According to r²SCAN, a neutral Cu vacancy in CuBe2GaTe4 [I-4] (Cu-rich) has a formation enthalpy of 0.54 eV.